Calculations on a substitutional Bi impurity at the Hf site in Hf₂CN₄ [No. 164] (1 out of 8) with LAK yield a total magnetization of the cell of 1 μ_B and a maximum local spin moment of 0.133 μ_B.

Calculations on a (0001) film of gadolinia (Gd₂O₃) (≈12 Å thick, O → S substitution at the outermost O sites) with LAK yield a conduction band minimum below the vacuum level of 5.2 eV.

Calculations on PdV₂ [No. 227] with r2SCAN+D3(BJ)+SOC (remark: doubtful: the average over energy may be far from the value at the Fermi level itself, and can even change the other way) yield an average DOS within approximately ±0.4 eV of the Fermi level of 0.887 states/eV per atom.

With HSE, we obtain for Cu₃Sr₅ [No. 69] an average DOS within approximately ±0.4 eV of the Fermi level of 0.567 states/eV per atom.

With PET-OMAD-S+D3(BJ) (machine-learned potential), we obtain for the (100) surface of In4GaN5 [Imm2] (5.2 Å film) a surface energy of 1.9 J/m^2.

Calculations on BiFeBa₂O₆(110) surface [No. 225] (t_film = 11.7 Å) with GGA-PBEsol (remark: not the ground state) yield a surface energy of 0.8 J/m^2.

With GGA-PBEsol, we obtain for Ca₄N₂BrI [No. 166] a volume per atom of 21 Å³ per atom.

Calculations on Sr₄Te₃ [No. 166] with r²SCAN yield a volume per atom of 41 Å³ per atom.